formula  symmetry  system  functional  remark  result
Be2CuGaSe4 (beryllium copper gallium selenide)  I-42m  cobalt-on-copper substitution, 1 of 4 replaced  DFT (r2SCAN)  -  cell spin magnetic moment 1.999 Bohr magnetons; largest atomic spin magnetic moment 1.852 Bohr magnetons
Gd2Ge2O7  C2/m  neutral Ge vacancy, 33-atom cell  DFT (r2SCAN)  -  cell spin magnetic moment 46 Bohr magnetons; largest atomic spin magnetic moment 6.751 Bohr magnetons
SnPtO4 (tin platinum oxide)  I4_1md  fluorine-on-oxygen substitution (next to 1 Pt and 2 Sn), 1 of 16 replaced  WC  -  cell spin magnetic moment 1 Bohr magnetons; largest atomic spin magnetic moment 0.540 Bohr magnetons
cubic perovskite barium zirconate  -  phosphorus-on-oxygen substitution, doped with 4.17% phosphorus  B3PW91  -  cell spin magnetic moment 1 Bohr magnetons; largest atomic spin magnetic moment 0.330 Bohr magnetons
Cs2BeO2  C2/m  neutral H interstitial, 30-atom cell  r²SCAN+rVV10  -  cell spin magnetic moment 0.926 Bohr magnetons; largest atomic spin magnetic moment 0.043 Bohr magnetons
Ca2BiAsO6  Cmc21  Zr substituting for Bi, 1 in 4  DFT (LDA)  -  cell spin magnetic moment 1 Bohr magnetons; largest atomic spin magnetic moment 0.324 Bohr magnetons
CaAl2O4 (monocalcium aluminate)  P2_1/m  phosphorus-on-oxygen substitution (site 2 of 4), doped with 3.12% phosphorus  DFT (r2SCAN)  -  cell spin magnetic moment 1 Bohr magnetons; largest atomic spin magnetic moment 0.393 Bohr magnetons
Y3Sc2Al2N7  C2/m  O substituting for N (next to 3 Al and 3 Y), 1 in 21  hybrid DFT (HSE06)  doubtful  cell spin magnetic moment 0.500 Bohr magnetons; largest atomic spin magnetic moment 0.030 Bohr magnetons
Ca6SnO8  Fm-3m  H substituting for O (6-fold site), 1 in 16  mTASK  doubtful  cell spin magnetic moment 0.222 Bohr magnetons; largest atomic spin magnetic moment 0.063 Bohr magnetons
CsLiMnTe2  I-4m2  Cu substituting for Mn, 1 in 5  r²SCAN+rVV10  not the ground state  cell spin magnetic moment 19 Bohr magnetons; largest atomic spin magnetic moment 4.454 Bohr magnetons
AlBN2  C222  oxygen-on-nitrogen substitution (next to 4 B), +3% biaxial strain in the (110) plane (cubic {100}), 1 in 16 substituted  revTPSS  doubtful  cell spin magnetic moment 0.098 Bohr magnetons; largest atomic spin magnetic moment 0.002 Bohr magnetons
HfNb2VO8 (hafnium niobium vanadium oxide)  Cmmm  nitrogen-on-oxygen substitution (next to 1 Hf and 2 Nb), 1 of 16 replaced  hybrid DFT (HSE06)  -  cell spin magnetic moment 5 Bohr magnetons; largest atomic spin magnetic moment 1.929 Bohr magnetons
Ge2VF8  C2/m  neutral F vacancy (next to 1 V), 33-atom cell  rVV10  -  cell spin magnetic moment 4 Bohr magnetons; largest atomic spin magnetic moment 1.093 Bohr magnetons
Ba2ZrTiN4 (barium zirconium titanium nitride)  P4mm  carbon-on-nitrogen substitution (next to 1 Zr), 1 of 16 replaced  DFT (r2SCAN)  doubtful  cell spin magnetic moment 1 Bohr magnetons
RbCaH3 (rubidium calcium hydride)  Pm-3m  yttrium-on-calcium substitution, doped with 12.5% yttrium  DFT (r2SCAN)  doubtful  cell spin magnetic moment 0.333 Bohr magnetons; largest atomic spin magnetic moment 0.053 Bohr magnetons
Ag2SO3 (silver sulfite)  P2_1/c  antimony-on-sulfur substitution, 1 of 8 replaced  DFT-PBEsol  doubtful: the moment doesn't fit the electron count, so bands are partly filled on this k-mesh  cell spin magnetic moment 0.602 Bohr magnetons; largest atomic spin magnetic moment 0.070 Bohr magnetons
La2FeAlO6 (lanthanum iron aluminum oxide)  C2/m  nitrogen-on-oxygen substitution (5-fold site), doped with 4.17% nitrogen  PBEsol+U  -  cell spin magnetic moment 19 Bohr magnetons; largest atomic spin magnetic moment 4.281 Bohr magnetons
ordered In0.625Al0.375As  R3m  tin-on-aluminum substitution (site 1 of 3), 1 of 9 replaced  DFT-PBEsol  doubtful: it relaxed to a cell whose proportions differ from the given one's by over 8%  cell spin magnetic moment 0.374 Bohr magnetons; largest atomic spin magnetic moment 0.054 Bohr magnetons
Al4PAsSb2  Amm2  selenium-on-phosphorus substitution, 1 of 4 replaced  mBJ  doubtful  cell spin magnetic moment 0.111 Bohr magnetons; largest atomic spin magnetic moment 0.009 Bohr magnetons
zinc-blende gallium nitride  -  vanadium-on-gallium substitution, 1 of 16 replaced  TASK  -  cell spin magnetic moment 2 Bohr magnetons; largest atomic spin magnetic moment 1.966 Bohr magnetons
CsTlZn2Sb2 (cesium thallium zinc antimonide)  P-3m1  neutral missing zinc atom, 24 atoms/cell  vdW-DF-C09  doubtful  cell spin magnetic moment 0.450 Bohr magnetons; largest atomic spin magnetic moment 0.110 Bohr magnetons
Y6UO12 (yttrium uranium oxide)  R-3  neutral native yttrium interstitial, 38 atoms/cell  GAM  -  cell spin magnetic moment 3 Bohr magnetons; largest atomic spin magnetic moment 1.775 Bohr magnetons
zircon-type hafnium silicate  -  tungsten-on-silicon substitution, 1 of 8 replaced  DFT (r2SCAN)  -  cell spin magnetic moment 2 Bohr magnetons
Y-124 (Y-124)  -  cobalt-on-copper substitution (site 1 of 2), doped with 25% cobalt  hybrid DFT (HSE06)  doubtful  cell spin magnetic moment 2.276 Bohr magnetons; largest atomic spin magnetic moment 2.163 Bohr magnetons
PbCO2Cl  C2/m  boron-on-carbon substitution, 1 of 8 replaced  DFT (LDA)  -  cell spin magnetic moment 1 Bohr magnetons; largest atomic spin magnetic moment 0.108 Bohr magnetons
ordered inverse spinel magnesium orthotitanate  -  gallium-on-titanium substitution, 1 of 4 replaced  DD-r²SCANH  -  cell spin magnetic moment 1 Bohr magnetons
magnesium metasilicate perovskite  -  hafnium-on-magnesium substitution, 1 of 8 replaced  TM  doubtful: the moment doesn't fit the electron count, so bands are partly filled on this k-mesh  cell spin magnetic moment 1.213 Bohr magnetons; largest atomic spin magnetic moment 0.677 Bohr magnetons
Rb2LaBiSe4 (rubidium lanthanum bismuth selenide)  P2/m  neutral rubidium-on-lanthanum antisite defect, 32 atoms/cell  DFT (LDA)  doubtful  cell spin magnetic moment 0.471 Bohr magnetons; largest atomic spin magnetic moment 0.018 Bohr magnetons
MgVO3 (magnesium vanadium oxide)  Cmcm  scandium-on-vanadium substitution, 1 of 8 replaced  MVS  -  cell spin magnetic moment 5.998 Bohr magnetons; largest atomic spin magnetic moment 0.982 Bohr magnetons
Ba2CaCr2O6 (barium calcium chromium oxide)  I4/mmm  neutral missing chromium atom, 44 atoms/cell  DFT (r2SCAN)  -  cell spin magnetic moment 18 Bohr magnetons; largest atomic spin magnetic moment 2.423 Bohr magnetons
Cu2ZnSnO4 (copper zinc tin oxide)  Pmm2  aluminum-on-zinc substitution, 1 of 4 replaced  HSE12s  -  cell spin magnetic moment 3 Bohr magnetons; largest atomic spin magnetic moment 0.790 Bohr magnetons
Y6ScAlN8 (yttrium scandium aluminum nitride)  R-3m  neutral missing yttrium atom (site 2 of 3), 48 atoms/cell  r²SCAN+D3(BJ)  doubtful: the moment doesn't fit the electron count, so bands are partly filled on this k-mesh  cell spin magnetic moment 2.373 Bohr magnetons; largest atomic spin magnetic moment 0.310 Bohr magnetons